With LDA, we obtain for a (100) slab of orthorhombic NiGe (8.0-Å-thick slab) a vacuum work function of 4.7 eV. Calculations on a freestanding sheet of MoReS4 in Pm (2L) with r2SCAN+rVV10 yield a vacuum work function of 4.5 eV. Calculations on a (010) slab of NiSn in Pnma (9.5-Å-thick slab) with PBEsol yield a vacuum work function of 4.6 eV. Calculations on a (110) slab of fcc Cs (8.1-Å-thick slab) with PBE+D3(BJ) yield a vacuum work function of 2.0 eV. In the lab, Cs (bcc, Im-3m) shows a work function of 2.18 eV (single crystal, (110) face). With PBEsol, we obtain for a (001) slab of Ru3Co in C2/m (13.7-Å-thick slab) a vacuum work function of 5.0 eV. Calculations on a (100) slab of α-WP2 (7.4-Å-thick slab) with PBEsol yield a vacuum work function of 4.7 eV. Calculations on Bi substituting for Se (6-fold site) in a sheet of Sb4SSe2Te3 (1 in 4) with PBEsol (remark: doubtful) yield a vacuum work function of 5.2 eV. With rev-vdW-DF2, we obtain for a (110) slab of TiNb2CN2 in I4mm (8.8-Å-thick slab) a vacuum work function of 3.6 eV. With PBEsol+D3(BJ), we obtain for a (111) slab of face-centered cubic Au (14.1-Å-thick slab) a vacuum work function of 5.3 eV. In experiments on the (111) surface of Au (Fm-3m), the work function is 5.31 eV (fcc, (111) face). Calculations on a (10-10)-cut slab of MoC (slab thickness of about 8 Å) with PBEsol yield a vacuum work function of 4.7 eV. With PBEsol, we obtain for Se substituting for Br in a sheet of Ge2PBr (1 in 8) (remark: doubtful) a vacuum work function of 5.5 eV. With PBE, we obtain for a (001) slab of MgAl in P2/m (7.6-Å-thick slab) a vacuum work function of 3.4 eV. Calculations on a (110) slab of Ti2AgIn in P4mm (4.6-Å-thick slab) with LDA yield a vacuum work function of 4.6 eV. With PBEsol, we obtain for a (010) slab of SnGeSb2Se2Te3 in Cm (8.9-Å-thick slab) (remark: doubtful) a vacuum work function of 4.7 eV. Calculations on a (001) slab of TiRuGe in P4/nmm (6.1-Å-thick slab) with revPBE yield a vacuum work function of 3.3 eV. With r2SCAN, we obtain for a (001) slab of B11 ZrAg (19.6-Å-thick slab) a vacuum work function of 4.0 eV. With PBEsol, we obtain for a (10-10) slab of TiAl in P-3m1 (5.1-Å-thick slab) a vacuum work function of 4.2 eV. With LDA, we obtain for a (111) slab of LuIn3 in Pm-3m (10.3-Å-thick slab) a vacuum work function of 4.3 eV. With PBEsol, we obtain for a (001) slab of C38-type MnAlGe (5.8-Å-thick slab) a vacuum work function of 4.7 eV. With PBE, we obtain for a (10-10) slab of Y2CO in R-3m (6.0-Å-thick slab) a vacuum work function of 3.4 eV. Calculations on a (100) slab of AgCu2Sn in Pmn21 (8.9-Å-thick slab) with PBEsol yield a vacuum work function of 4.6 eV. Calculations on the (010) surface of InSb in Pmmn (9.0 Å film) with PBE yield a vacuum work function of 4.4 eV. Experiment gives InSb (F-43m) a work function of 4.77 eV (300 K, photoelectric emission). With PBEsol, we obtain for a (001) slab of face-centered tetragonal In (13.6-Å-thick slab) (remark: doubtful) a vacuum work function of 4.1 eV. In the lab, In (tetragonal, I4/mmm) shows a work function of 4.12 eV. Calculations on the (001) surface of TiRuSi in Pnma (7.2 Å film) with r2SCAN yield a vacuum work function of 3.6 eV.